{"compound": "Mn₃Cr₂S₆", "space_group": "P3̄m1, No. 164", "method": "r2SCAN+rVV10", "ΔHf [eV/atom]": -1.02}
{"compound": "Sr2SiO3Br2", "space_group": "I4/m", "method": "DFT-r2SCAN", "magnetic moment [μ_B/atom]": 0.00}
{"compound": "BaAu₂SnS₄", "space_group": "C222₁, No. 20", "method": "DFT-PBE", "ΔHf [eV/atom]": -0.77}
{"compound": "ScHS₂", "space_group": "Cmc2₁, No. 36", "method": "r2SCAN+rVV10", "mass density [g/cc]": 2.32, "decomposition energy ΔEd (compound minus competing phases) [meV/atom]": 30, "cohesive energy Ec [eV/atom]": 4.59}
{"compound": "cubic CuFe2O4", "space_group": "Fd-3m", "method": "r2SCAN+rVV10", "atomic volume [A^3/atom]": 10.4}
{"compound": "Pt₅Ga₂Si", "space_group": "Pbam, No. 55", "method": "DFT-PBE", "ΔHf [eV/atom]": -0.56}
{"compound": "Na2BeSiO4", "space_group": "Pmn21", "method": "DFT-r2SCAN", "magnetic moment [μ_B/atom]": 0.00}
{"compound": "PbHgO2", "space_group": "C2/c", "method": "DFT-r2SCAN", "magnetic moment [μ_B/atom]": 0.00}
{"compound": "KTaS3", "space_group": "P63mc", "method": "HSEsol", "calculated VBM–CBM gap [eV]": 0.66}
{"compound": "LaCeFe2O6", "space_group": "Pmc21", "method": "DFT-HSE06", "magnetic moment [μ_B/atom]": 0.00}
{"compound": "NiCO3", "space_group": "R-3c", "method": "DFT-r2SCAN", "ΔHf [eV/atom]": -1.41, "expt.": "formation enthalpy = -664 kJ/mol, or -1.376 eV/atom (298 K)"}
{"compound": "trirutile-type LiMgFeF₆", "space_group": "P4₂nm, No. 102", "method": "DFT-PBE", "ΔHf [eV/atom]": -2.80}
{"compound": "PdPtI4", "space_group": "P-1", "method": "optB86b-vdW", "magnetic moment [μ_B/atom]": 0.00}
{"compound": "ScCrFeSi2", "space_group": "Cmme", "method": "DFT-r2SCAN", "ΔHf [eV/atom]": -0.46}
{"compound": "CuTaS₃", "space_group": "Pnma, No. 62", "method": "r2SCAN+rVV10", "ΔHf [eV/atom]": -0.87}
{"compound": "LiTlO2", "space_group": "Pmc21", "method": "DFT-r2SCAN", "calculated minimum direct energy gap [eV]": 0.85}
{"compound": "LuCo₂Be₃", "space_group": "P6/mmm, No. 191", "method": "DFT-r2SCAN", "magnetic moment [μ_B/atom]": 0.00}
{"compound": "TiVB₄", "space_group": "I4̄m2, No. 119", "method": "DFT-r2SCAN", "incompressibility [GPa]": 283}
{"compound": "AcNiAl₂", "space_group": "Cmcm, No. 63", "method": "DFT-r2SCAN", "magnetic moment [μ_B/atom]": 0.00}
{"compound": "BeBrF", "space_group": "P2₁/c, No. 14", "method": "r2SCAN+rVV10", "ΔHf [eV/atom]": -2.31}
{"compound": "Cs2HgAsBr6", "space_group": "Fm-3m", "method": "r2SCAN+rVV10", "mass density [g/cc]": 5.02, "decomposition energy ΔEd (compound minus competing phases) [meV/atom]": 51, "cohesive energy Ec [eV/atom]": 2.55, "electronic density of states at the Fermi level N(EF) [per eV per atom]": 0.19}
{"compound": "ReAl", "space_group": "P4/nmm, No. 129", "system": "ISPIN = 1", "method": "DFT-r2SCAN", "incompressibility [GPa]": 238}
{"compound": "Ca₂RhIrO₆", "space_group": "C2/m, No. 12", "method": "DFT-r2SCAN", "atomic volume [A^3/atom]": 11.2}
{"compound": "rock-salt SrO", "space_group": "Fm-3m", "method": "PBE0", "ΔHf [eV/atom]": -2.79, "expt.": "formation enthalpy = -589.1 kJ/mol, or -3.053 eV/atom (298 K)"}